Calculated properties

Task: estimate the ωB97M-V//ωB97X-D3(BJ) result for gaseous Ti(SH)2 (name: bis(sulfanyl)titanium).
Answer: lowest-energy spin multiplicity 3

Task: estimate the ωB97M-V//ωB97X-D3(BJ) result for gaseous SiCpCl2⁺ (cation of: dichloro(cyclopentadienyl)silicon).
Answer: lowest-energy spin multiplicity 1

Task: estimate the ωB97M-V//ωB97X-D3(BJ) result for gaseous Ga(NCO)2⁻ (anion of: bis(isocyanato)gallium).
Answer: lowest-energy spin multiplicity 1

Task: estimate the ωB97M-V//ωB97X-D3(BJ) result for gaseous Ir(hfac)⁺ (cation of: (hexafluoroacetylacetonato)iridium).
Answer: lowest-energy spin multiplicity 2

Q: What does ωB97M-V//ωB97X-D3(BJ) give for gaseous TiClI (name: chloroiodotitanium)?
A: The lowest-energy spin multiplicity is 3.

Task: estimate the ωB97M-V//PBE0-D3(BJ) result for gaseous Cr(C6H6)(CO)3.
Answer: spin multiplicity 2S+1 of the electronic ground state 1

Task: estimate the ωB97M-V//ωB97X-D3(BJ) result for gaseous RhF(CO)2⁺ (cation of: dicarbonylfluororhodium).
Answer: lowest-energy spin multiplicity 2

Task: estimate the ωB97M-V//ωB97X-D3(BJ) result for gaseous RuCl(OH) (name: chloro(hydroxo)ruthenium).
Answer: lowest-energy spin multiplicity 5

Task: estimate the ωB97M-V//ωB97X-D3(BJ) result for gaseous Ph⁻ (anion of: phenyl radical).
Answer: lowest-energy spin multiplicity 1

Task: estimate the ωB97M-V//ωB97X-D3(BJ) result for gaseous V(O)Me (name: methyloxovanadium).
Answer: lowest-energy spin multiplicity 3

Q: What does ωB97M-V//ωB97X-D3(BJ) give for gaseous WCl3Br2⁺ (cation of: dibromotrichlorotungsten)?
A: The lowest-energy spin multiplicity is 1.

Q: What does ωB97M-V//PBE0-D3(BJ) give for gaseous MoCl2(OH)3?
A: The spin multiplicity 2S+1 of the electronic ground state is 2.

Task: estimate the ωB97M-V//ωB97X-D3(BJ) result for gaseous Ru(PMe3) (name: (trimethylphosphine)ruthenium).
Answer: lowest-energy spin multiplicity 3

Q: What does ωB97M-V//ωB97X-D3(BJ) give for gaseous Ir(iPr-amd) (name: (N,N'-diisopropylacetamidinato)iridium)?
A: The lowest-energy spin multiplicity is 1.

Task: estimate the ωB97M-V//ωB97X-D3(BJ) result for gaseous HfOI⁺ (cation of: iodooxohafnium).
Answer: lowest-energy spin multiplicity 1

Task: estimate the ωB97M-V//ωB97X-D3(BJ) result for gaseous RuH(PF3)4⁺ (cation of: hydridotetrakis(trifluorophosphine)ruthenium).
Answer: lowest-energy spin multiplicity 1

Task: estimate the ωB97M-V//ωB97X-D3(BJ) result for gaseous CoF (name: cobalt monofluoride) (remark: a ground state's spin is unsure; spin-contaminated).
Answer: lowest-energy spin multiplicity 3

Q: What does ωB97M-V//ωB97X-D3(BJ) give for gaseous IrCp2 (name: bis(cyclopentadienyl)iridium)?
A: The lowest-energy spin multiplicity is 2.

Task: estimate the ωB97M-V//ωB97X-D3(BJ) result for gaseous AlMe(NiPr2)⁺ (cation of: (diisopropylamido)(methyl)aluminium).
Answer: lowest-energy spin multiplicity 1

Q: What does ωB97M-V//ωB97X-D3(BJ) give for gaseous HfOI⁻ (anion of: iodooxohafnium)?
A: The lowest-energy spin multiplicity is 1.

Q: What does ωB97M-V//ωB97X-D3(BJ) give for gaseous ZrCpMe (name: (cyclopentadienyl)(methyl)zirconium)?
A: The lowest-energy spin multiplicity is 3.

Task: estimate the ωB97M-V//PBE0-D3(BJ) result for gaseous ReBr (remark: a ground state's spin is unsure).
Answer: spin multiplicity 2S+1 of the electronic ground state 5

Q: What does ωB97M-V//ωB97X-D3(BJ) give for gaseous AlMe(iPr)⁻ (anion of: isopropyl(methyl)aluminium)?
A: The lowest-energy spin multiplicity is 1.

Q: What does ωB97M-V//ωB97X-D3(BJ) give for gaseous MoCl2(OMe)⁻ (anion of: dichloro(methoxo)molybdenum)?
A: The lowest-energy spin multiplicity is 5.